First-principles data

[r²SCAN] Ge at the Σ11 (113)[1-10] symmetric tilt grain boundary in fcc Cu, substituting for Cu 2.2 Å from the boundary plane, one solute atom per 0.85 nm² (remark: this method missed its lab check): segregation energy from a substitutional site in bulk Cu (negative if bound) = -0.04 eV
[r²SCAN] lithium at the coincidence-lattice interface of copper (111) with the nitrogen-terminated (111) face of TiN, substituting on the most compressed Cu site, one solute atom per 0.66 nm², matched at 4:3 surface cells, rotated by 30°, TiN strained by -2.4% and -2.4% (remark: not checked against measurements; an idealized interface, with no sites tried inside the TiN): segregation energy from a substitutional site in bulk Cu (negative if bound) = -0.38 eV